amorphous multicomponent oxide with In, Ga and Zn cations in a mole ratio of 2:1:2, Zn atom (neighbours O at 1.91, 2.04 and 2.04 Å; H at 1.71 Å; nearest metal Zn at 2.78 Å; 1.71 Å from the defect) at an O vacancy holding two H (charge +2; as one H on metal and a hydroxyl; the missing O was bonded to 1 In, 1 Ga and 2 Zn; nearest metals Zn at 1.8 Å, Zn at 2.0 Å, Ga at 2.2 Å, In at 2.9 Å and Zn at 3.3 Å) / DFT-r2SCAN (remark: not checked against measurements; a learned potential made the glass; without the cell's charged background, about 0.2 eV higher per unit of positive charge; with the core hole its sign may differ) / Zn 1s BE shift (initial state only) vs. mean Zn BE of the defect-free film: 0.79 eV / initial-state chemical shift of the Zn 1s XPS binding energy from the same atom's defect-free value: 0.60 eV
polar orthorhombic (Pca21) Hf0.5Zr0.5O2 with Si on 3.12% of the cation sites and uncompensated vacancies on 1.56% of the O sites, stress-free, one quasi-random Zr16Hf15SiO63 cell, single domain, axis 1 the long one and 3 along the polarization as counted from fluorite / DFT-r2SCAN (remark: not checked against measurements) / stress-form piezoelectric constant (e33): -1.13 C/m² / stress-form piezoelectric constant (e31): -1.80 C/m² / stress-form piezoelectric constant (e32): -1.62 C/m² / stress-form piezoelectric constant (e15): -0.28 C/m² / stress-form piezoelectric constant (e24): 0.67 C/m²
dissociative electron attachment to gas-phase BClI$_{2}$ yielding Cl⁻ and BI$_{2}$ / B2GP-PLYP-D3(BJ)//ωB97X-D3(BJ) (remark: not checked against measurements) / 0 K thermochemical threshold energy: 1.38 eV
AlCl2 on the (111) surface of iridium / optB88-vdW//rev-vdW-DF2 (remark: the same calculation in rev-vdW-DF2 missed its lab check) / formation energy with Al(s), HCl(g) and H$_{2}$(g) as reference states: -4.36 eV